Calculated properties

a parallel bilayer of MoS2 in AbA BcB stacking, under a vertical pressure of 8 GPa, sites lettered from the bottom, anions in capitals; optB86b-vdW (remark: not checked against measurements); valence band maximum relative to the vacuum above: -5.250 eV; conduction band minimum relative to the vacuum above: -4.573 eV
a 5-layer stack of WS2 in AbA CaC BcB CaC AbA stacking, sites lettered from the bottom, anions in capitals; LDA (remark: not checked against measurements); valence band maximum relative to the vacuum above: -5.369 eV; conduction band minimum relative to the vacuum above: -4.410 eV
5-layer stack of WSe2 in AbA BcB CbC BcB AbA stacking, anion positions in capital letters, lowest atomic plane first; LDA (remark: not checked against measurements); valence band maximum relative to the vacuum above: -5.007 eV; conduction band minimum relative to the vacuum above: -4.056 eV
5-layer stack of BN in Ab Bc Cb Bc Ca stacking, anion positions in capital letters, lowest atomic plane first; rev-vdW-DF2 with spin-orbit coupling (remark: not checked against measurements); valence band maximum relative to the vacuum above (at K): -5.762 eV; share of the valence band maximum on layer 1 from the bottom: 100 %; share of the valence band maximum on layer 2 from the bottom: 0.00 %; share of the valence band maximum on layer 3 from the bottom: 0.00 %; share of the valence band maximum on layer 4 from the bottom: 0.00 %; share of the valence band maximum on layer 5 from the bottom: 0.00 %
vdW trilayer of WSe2 (AbA, bottom), MoSe2 (BaB, middle) and WSe2 (AbA, top), registry given bottom first, anions in caps, strained to a shared lattice constant a; HSE06 on r²SCAN+rVV10 geometries (remark: not checked against measurements); valence band maximum relative to the vacuum above (at Γ): -5.399 eV; share of the valence band maximum on layer 1 from the bottom: 25 %; share of the valence band maximum on layer 2 from the bottom: 50 %; share of the valence band maximum on layer 3 from the bottom: 25 %; conduction band minimum relative to the vacuum above (at K): -3.788 eV; share of the conduction band minimum on layer 1 from the bottom: 0.00 %
2L PtS2 with antiparallel AbC-AcB stacking order, anion positions in capital letters, lowest atomic plane first; LDA (remark: not checked against measurements); valence band maximum relative to the vacuum above: -5.796 eV; conduction band minimum relative to the vacuum above: -4.880 eV
a 4-layer stack of InSe in AbbA CaaC AbbA BccB stacking, sites lettered from the bottom, anions in capitals; r²SCAN+rVV10 (remark: not checked against measurements); valence band maximum relative to the vacuum above (at 0.11 of the way from Γ to K): -5.719 eV; share of the valence band maximum on layer 1 from the bottom: 15 %; share of the valence band maximum on layer 2 from the bottom: 36 %; share of the valence band maximum on layer 3 from the bottom: 35 %; share of the valence band maximum on layer 4 from the bottom: 15 %; conduction band minimum relative to the vacuum above (at Γ): -4.543 eV
bilayer H-MoTe2 with 3R-type AbA BcB stacking, compressive normal stress of 4 GPa across the layers, letters run bottom to top, capital letters denote anions; optB86b-vdW (remark: not checked against measurements); valence band maximum relative to the vacuum above: -4.668 eV; conduction band minimum relative to the vacuum above: -4.063 eV